OFR2 run on osmium ruthenium arsenide OsRuAs4 (space group P2/m) finished: volume = 16.8 Å³/atom
MS-B86bl run on Zr3BC3 (space group P4/mmm) finished: formation energy = -0.78 eV/atom
HSE12s run on cadmium lanthanum oxide CdLa3O (space group Pm-3m) (remark: without LO-TO splitting) finished: highest zone-center phonon frequency = 337 cm-1
HSE06+D3(BJ) run on Ga5In3Se5S3 (space group P3m1), (0001)-plane biaxial strain: +1.5% finished: volume = 24.6 Å³/atom
DFT-r2SCAN run on scandium aluminum oxide ScAlO3 (space group P2_1/m) finished: lattice constant a = 5.166 Å, lattice constant b = 3.243 Å, lattice constant c = 7.438 Å, density = 3.350 g/cm³, mean distance to the nearest neighbour = 1.849 Å, β of the conventional cell = 107.4 °; vs measured: ScAlO3 (perovskite, Pnma): density = 4.28 g/cm³
MACE-MPA-0 (machine-learned potential) run on wolframite-type GaTaO4 (space group P2/c), -0.5% uniaxial strain along [100] finished: volume = 11.0 Å³/atom
SevenNet-0 (machine-learned potential) run on magnesium cadmium zinc telluride MgCdZn3Te5 (space group R3m) finished: shear modulus (Hill average) = 13.23 GPa, Young's modulus (Hill average) = 35.71 GPa, elastic constant C11 = 58.62 GPa, elastic constant C12 = 32.31 GPa, elastic constant C13 = 27.19 GPa, elastic constant C33 = 65.75 GPa
DFT-r2SCAN run on Y3ScC2Te2 (space group P3m1), on the lattice of Y3ScC2Se2 finished: mean distance to the nearest neighbour = 2.573 Å, mean distance from the Te site to its 6 nearest neighbours = 2.949 Å
DFT-r2SCAN run on intermetallic V4PdZn (space group P4/mmm) (remark: without LO-TO splitting) finished: highest zone-center phonon frequency = 311 cm-1
AM05 run on intermetallic IrNiSn4 (space group P4/mmm), lattice parameters set to CoNiSn4 values finished: density of states within about 0.2 eV of the Fermi level = 0.277 states/eV per atom
PET-OMat-S (machine-learned potential) run on SnAgNaMgS4 (space group I-4) (remark: doubtful: the cell and its end members may not have kept one structure) finished: energy of mixing from MgAg2SnS4 and MgNa2SnS4 in the I-4 structure = 11.77 meV/atom
r2SCAN+rVV10 run on zirconium tin oxide Zr6Sn2O (space group Fm-3m) finished: volume = 19.9 Å³/atom
DFT-r2SCAN run on La2Fe2Al2C (space group C2/m) finished: shortest distance from Al to its first shell of neighbours = 2.395 Å, longest distance from Al to its first shell of neighbours = 2.396 Å
DFT-r2SCAN run on cesium potassium selenide CsKSe (space group R-3m) (remark: doubtful) finished: hole mass (harmonic mean over directions) = 3.437 m_e
OFR2 run on ScSi (space group Cmcm), on the lattice of YSi finished: density of states within about 0.2 eV of the Fermi level = 0.593 states/eV per atom, mean Fermi velocity = 3.839 10⁵ m/s
DFT-HSE06 run on intermetallic MgCuAl (space group I4mm), lattice parameters set to MgZnAl values (remark: doubtful: the k-mesh, or the interpolation on it, may be too coarse) finished: density of states within about 0.2 eV of the Fermi level = 0.300 states/eV per atom, mean Fermi velocity = 11.01 10⁵ m/s